DFT results

* N-on-O substitution near the SiO2/polar GaN interfaces, Ga-face (0001) GaN/a-SiO2 interface 1, site 5.8 Å into the SiO2, bonded to 2 Si: TASK (remark: one site in one model; shallow levels aren't counted) stable charge with the Fermi level at the VBM of GaN 1 e, stable charge with the Fermi level at the CBM of GaN -1 e
* Ga dangling bond with three N back-bonds plus an added Br atom near the interface between Si3N4 and the polar faces of GaN, d = 0.6 Å into GaN, interface 1: Ga-polar GaN(0001)/Si3N4: HSE06 (remark: one site in one model; shallow levels aren't counted; a lower structure may be missing; the passivant also bonds to other atoms; the carrier is trapped on other atoms nearby) stable charge with the Fermi level at the VBM of GaN 1 e, stable charge with the Fermi level at the CBM of GaN 0.00 e
* an N vacancy near the interface of Al2SiO5 on GaN(0001), 4.1 Å into the GaN from interface 1, the Ga face, (0001), of GaN against Al2SiO5, at a site bonded to 4 Ga: r²SCAN (remark: one site in one model; shallow levels aren't counted) stable charge with the Fermi level at the VBM of GaN 1 e, stable charge with the Fermi level at the CBM of GaN 0.00 e
* gallium vacancy near the heterointerface of pseudomorphic Al0.25Ga0.75N grown on GaN(0001), 3.6 Å into the GaN from interface 1 (Ga-face (0001) GaN against Al0.25Ga0.75N), site bonded to 4 N: HSE06 (remark: one site in one model; shallow levels aren't counted; the defect moves or rebonds away from this site; includes a wider rearrangement of the stack) stable charge with the Fermi level at the VBM of GaN 4 e, stable charge with the Fermi level at the CBM of GaN -3 e
* interstitial O near the interface of Al2O3 on GaN(0001), 5.1 Å into the amorphous Al2O3 from interface 2, the N face, (000-1), of GaN against Al2O3, bonded to 2 Al + 1 O at charge 0, bonded to 3 Al at charge -2: r²SCAN (remark: one site in one model; shallow levels aren't counted) stable charge with the Fermi level at the VBM of GaN 0.00 e, stable charge with the Fermi level at the CBM of GaN -2 e